Calculated properties

r2SCAN ΔSCF on r2SCAN+rVV10 geometries predicts that a surface O atom (bonded to H, and to C of the adsorbate; donating an H bond to O; 1.0 Å above the adsorbate-free surface's top heavy atom) beside reacted HCHO (turned into CH3O2 (with OH from the slab, on Si)) on hydroxylated α-quartz SiO₂(0001) (9.7 geminal OH/nm²) (areal coverage of 0.70 per square nanometer) (remark: its lab check passed, but had no case like this; other products may be lower) has an O 1s binding energy (referenced to the vacuum level of the adsorbate-free surface, calibrated to one measured line) of 538.50 eV, a ΔEB(O 1s) relative to the substrate line of 0.49 eV, an initial-state O 1s chemical shift referenced to the substrate signal of -0.11 eV and a final-state (screening) contribution to the O 1s binding energy shift from the substrate line of 0.60 eV.